DFT results

HSE06 run on Rh4Zr4As3P [P-43m, no. 215] finished: calculated electronic band gap = 1.73 eV